{"formula": "BeCdGe2As4", "sg": "I-4", "xc": "DFT (LDA)", "hole mass (harmonic mean over directions) [m_e]": 0.091}
{"formula": "CdBe3S4", "sg": "R3m", "case": "at 0.5 GPa", "xc": "hybrid DFT (HSE06)", "calculated band gap [eV]": 2.86}
{"formula": "Nb4Mn", "sg": "I4/m", "xc": "r2SCAN+rVV10", "volume [Å³ per atom]": 16.4}
{"formula": "LaMnSi", "sg": "P4/nmm", "xc": "DFT (LDA)", "remark": "doubtful: it includes the strain energy of another functional's geometry", "formation energy [eV per atom]": -0.45}
{"formula": "BaAuZn2Si", "sg": "I4mm", "xc": "hybrid DFT (HSE06)", "volume [Å³ per atom]": 21.8}
{"formula": "Tl3InP2Sb2", "sg": "C2", "case": "on the lattice of Tl3InP2Bi2", "xc": "DFT-PBEsol", "lowest optical phonon at the zone centre (negative if imaginary) [cm⁻¹]": 30.92}
{"formula": "GaAlNSb", "sg": "P-4m2", "xc": "hybrid DFT (HSE06)", "formation energy [eV per atom]": -0.09}
{"formula": "Ga2STe2", "sg": "Cc", "xc": "DFT (r2SCAN)", "mean electronic relative permittivity": 7.485, "long-wavelength refractive index (mean over directions)": 2.736}